First-principles data

Within HSE06 hybrid DFT, Cd2AsI [I-42d] is found to have a formation energy of -0.44 eV/atom.
Within PET-OMat-S (machine-learned potential), YAuSe2 [R-3m] is found to have a formation energy of -1.16 eV/atom.
Within r2SCAN meta-GGA, Ga3AlSeTe3S2 [Cm] is found to have a formation energy of -0.59 eV/atom.
Within PET-OMat-S+D3(BJ) (machine-learned potential), InAl2Se3 [C2/m] is found to have a formation energy of -0.58 eV/atom.
Within GGA-PBEsol, MgNiPdAl [I4/mmm] is found to have a formation energy of -0.61 eV/atom.
Within r2SCAN+rVV10, Ag2GeTe2O [Cmc2_1] is found to have a formation energy of -0.43 eV/atom.
Within r2SCAN+D3(BJ), SrTl2O2 [R-3m] is found to have a formation energy of -1.68 eV/atom.
Within GGA-PBEsol, SrSnHgO2I2 [Cm] is found to have a formation energy of -1.39 eV/atom.
MgIn3 [I4/mmm] was studied in r2SCAN+rVV10, where its formation energy equals -0.07 eV/atom.
Within GGA-PBEsol, Co2SnSi2 [P-3m1] is found to have a formation energy of -0.25 eV/atom.
Within GGA-PBEsol, InGa2As3 [I-4m2] is found to have a formation energy of -0.26 eV/atom.
Within TPSS, W3Ti [Ama2] (remark: doubtful: it includes the strain energy of another functional's geometry) is found to have a formation energy of 0.06 eV/atom.
Within MS2, In5Al2P4As3 [R3m] (remark: doubtful: it includes the strain energy of another functional's geometry) is found to have a formation energy of -0.32 eV/atom.
LaCN2F [Cmcm] was studied in r2SCAN meta-GGA, where its formation energy equals -1.96 eV/atom.
HfTaSi2C4 [P3m1] was studied in HSE06 hybrid DFT, where its formation energy equals -0.09 eV/atom.
Within rMS-RPBEl, Mg3IrAu2 [P4/mmm] is found to have a formation energy of -0.50 eV/atom.